Computed values

Cu(111) (bare) versus SiOCH, represented by methylated amorphous SiO₂ with 2.8 Si–CH₃ and 1.4 OH per nm², initial uptake of bis(ethylcyclopentadienyl)ruthenium after the inhibitor bis(dimethylamino)dimethylsilane (100 Pa; a layer with a one-molecule gap in each cell wherever it stays, which leaves SiOCH with none), precursor at 10 Pa
functional: transition-state theory on r2SCAN+rVV10 (no better than guessing on published processes)
remark: this method missed its lab check on sticking probabilities; first steps on ideal surfaces, not a film's selectivity; one patch of a glass that a learned potential made; the limits are for a further step that takes 1 s or no time; the slab may have a lower form; this approach missed its lab check on selectivity; uptake on Cu(111) may be too high; uptake on SiOCH may be too high
lower limit of log10 of the uptake rate on Cu(111) over that on SiOCH (150 °C): 16.4
upper limit of log10 of the uptake rate on Cu(111) over that on SiOCH (150 °C): 22.8